{"formula": "Bi2O2S", "sg": "Pnnm", "case": "(100) surface, 5.7 Å film", "xc": "GGA-PBEsol", "electron affinity χ [eV]": 4.13}
{"formula": "Cs2F5OSb(1 0 0) surface", "sg": "No. 107", "case": "6.3 Å thin film", "xc": "PBEsol+D3(BJ)", "electron affinity χ [eV]": 2.07}
{"formula": "YHBrI", "sg": "R3m", "case": "sheet, 3 layers", "xc": "HSEsol", "remark": "doubtful", "electron affinity χ [eV]": 3.03}
{"formula": "InGa2Al3P6", "sg": "C2", "case": "(100) surface, 11.7 Å film", "xc": "r2SCAN+D4", "electron affinity χ [eV]": 4.29}
{"formula": "barium thioaluminate(1 0 0) surface", "sg": "No. 97", "case": "15.3 Å thin film", "xc": "GGA-PBEsol", "electron affinity χ [eV]": 2.69}
{"formula": "SbSe2", "sg": "C2/m", "case": "sheet, 2 layers", "xc": "DFT-LDA", "electron affinity χ [eV]": 4.12}
{"formula": "As3In5P2(1 0 0) surface", "sg": "No. 119", "case": "6.4 Å thin film", "xc": "r2SCAN+D4", "electron affinity χ [eV]": 4.44}
{"formula": "Cu2SnBr6", "sg": "R-3", "case": "sheet, 4 layers", "xc": "HSE06+D3", "electron affinity χ [eV]": 5.11}
{"formula": "CuInSe3Sr(0 1 0) surface", "sg": "No. 11", "case": "8.1 Å thin film", "xc": "GGA-PBEsol", "electron affinity χ [eV]": 3.78}
{"formula": "Al2BGaN4(1 0 0) surface", "sg": "No. 82", "case": "10.6 Å thin film", "xc": "WC", "remark": "doubtful: a missing or small moment may come from starting with too little spin, or none", "electron affinity χ [eV]": 5.82}
{"formula": "In4S2Se3Te", "sg": "Pm", "case": "sheet, 1 layer", "xc": "SG4", "remark": "doubtful", "electron affinity χ [eV]": 5.25}
{"formula": "Ca5S6Sr(0 1 0) surface", "sg": "No. 12", "case": "12.1 Å thin film", "xc": "HISS", "electron affinity χ [eV]": 1.86}
{"formula": "CdS2Zn(1 1 0) surface", "sg": "No. 26", "case": "10.2 Å thin film", "xc": "DFT-LDA", "electron affinity χ [eV]": 4.34}
{"formula": "CdMgSeTe(0 1 0) surface", "sg": "No. 9", "case": "17.6 Å thin film", "xc": "optB86b-vdW", "electron affinity χ [eV]": 4.15}
{"formula": "Cl2Co2O3Te", "case": "Se_{O} (site 2 of 2) in a sheet, substitution level 1/12", "xc": "HISS", "remark": "doubtful", "electron affinity χ [eV]": 5.20}
{"formula": "phosphonium bromide", "sg": "No. 129", "case": "two-dimensional structure, 2-layer", "xc": "r2SCAN+D3(BJ)", "electron affinity χ [eV]": 3.35}
{"formula": "Br5Na2Tl3", "case": "(100)-oriented film, film thickness ~13 Å, plane indexed on the ordered lattice, Cs replacing the outermost Tl atoms", "xc": "HSE12+SOC", "electron affinity χ [eV]": 1.28}
{"formula": "AlGaIn2S6(0 1 0) surface", "sg": "No. 15", "case": "7.8 Å thin film", "xc": "r2SCAN+rVV10", "electron affinity χ [eV]": 4.86}
{"formula": "SrAs2O6", "sg": "P63/mcm", "case": "(10-11) surface, 3.9 Å film", "xc": "HSE03", "electron affinity χ [eV]": 3.67}
{"formula": "Hf2S3Te", "case": "two-dimensional structure", "xc": "HSE", "electron affinity χ [eV]": 4.81}
{"formula": "ZrF4", "case": "neutral F vacancy in a sheet, 40-atom cell", "xc": "HSE", "electron affinity χ [eV]": 3.44}
{"formula": "BrCl3Cs2Sn(1 0 0) surface", "sg": "No. 107", "case": "8.2 Å thin film", "xc": "HISS+SOC", "electron affinity χ [eV]": 2.34}
{"formula": "Cu2SiSe3", "sg": "Cmc21", "case": "(100) surface, 11.5 Å film", "xc": "HSE", "electron affinity χ [eV]": 3.41}
{"formula": "At4Ba4Pb", "case": "(001)-oriented film, film thickness ~11 Å, plane indexed on the ordered lattice, I replacing the outermost At atoms", "xc": "TASK", "electron affinity χ [eV]": 1.33}
{"formula": "MnMoO6Te", "sg": "No. 18", "case": "two-dimensional structure, 1-layer", "xc": "r²SCAN", "remark": "not the ground state", "electron affinity χ [eV]": 4.77}
{"formula": "CdMgTe3Zn(1 0 0) surface", "sg": "No. 44", "case": "8.9 Å thin film", "xc": "HSEsol+SOC", "electron affinity χ [eV]": 3.43}
{"formula": "SiGe", "sg": "P4122", "case": "(001) surface, 9.7 Å film, hydrogen-capped", "xc": "HISS", "electron affinity χ [eV]": 3.35}
{"formula": "Ca2MgSe3(1 0 0) surface", "sg": "No. 71", "case": "4.0 Å thin film", "xc": "HISS", "electron affinity χ [eV]": 2.29}
{"formula": "SiP", "sg": "R3m", "case": "sheet, 4 layers", "xc": "DFT-LDA", "remark": "doubtful", "electron affinity χ [eV]": 4.92}
{"formula": "scandium oxyiodide", "case": "S_{O} (site 2 of 2) in a sheet, substitution level 1/8", "xc": "r²SCAN", "remark": "doubtful", "electron affinity χ [eV]": 3.88}
{"formula": "ClHgTe", "case": "two-dimensional structure", "xc": "SG4", "electron affinity χ [eV]": 3.90}
{"formula": "PdNiF2", "sg": "R-3m", "case": "(11-20) surface, 4.3 Å film", "xc": "HSE", "remark": "doubtful", "electron affinity χ [eV]": 3.48}